formula & space group & case & theory & result \\
\hline
InGa$_4$AsSb$_4$(010) & Cm & 6.5 Å slab & HSE06 hybrid DFT & average nearest-neighbor distance ⟨d$_{NN}$⟩ 2.593 Å; geometric slab thickness excluding atomic radii 5.077 Å; smallest interatomic separation 2.446 Å \\
NbMoS$_3$Se & Cm & freestanding sheet, thickness of 2 layers & rVV10 & average nearest-neighbor distance ⟨d$_{NN}$⟩ 2.480 Å; z$_{max}$ − z$_{min}$ of the atomic positions 9.729 Å; average layer-to-layer distance 6.222 Å \\
LuPd$_2$Si(100) & Pnma & 3.6 Å slab & r2SCAN meta-GGA & average nearest-neighbor distance ⟨d$_{NN}$⟩ 2.489 Å; geometric slab thickness excluding atomic radii 2.059 Å; smallest interatomic separation 2.383 Å \\
Ag$_2$TcBr$_6$ & R$\bar{3}$ & freestanding sheet, thickness of 2 layers & r2SCAN+rVV10 & average nearest-neighbor distance ⟨d$_{NN}$⟩ 2.571 Å; z$_{max}$ − z$_{min}$ of the atomic positions 8.643 Å; average layer-to-layer distance 5.748 Å \\
VRu$_3$Ge$_2$(101) & P4/mmm & 5.7 Å slab & r2SCAN meta-GGA & average nearest-neighbor distance ⟨d$_{NN}$⟩ 2.486 Å; geometric slab thickness excluding atomic radii 4.649 Å; smallest interatomic separation 2.389 Å \\
UCuPO(100) & P4/nmm & 3.7 Å slab & DFT (PBEsol) & average nearest-neighbor distance ⟨d$_{NN}$⟩ 2.240 Å; geometric slab thickness excluding atomic radii 2.245 Å; smallest interatomic separation 2.213 Å \\
FrLi$_2$As(010) & Pmmn & 14.1 Å slab & HSE06 hybrid DFT & average nearest-neighbor distance ⟨d$_{NN}$⟩ 2.801 Å; geometric slab thickness excluding atomic radii 12.89 Å; smallest interatomic separation 2.511 Å \\
double perovskite La$_2$NiPtO$_6$(010) & - & 11.3 Å slab & r2SCAN meta-GGA & average nearest-neighbor distance ⟨d$_{NN}$⟩ 2.062 Å; geometric slab thickness excluding atomic radii 10.55 Å; smallest interatomic separation 1.913 Å \\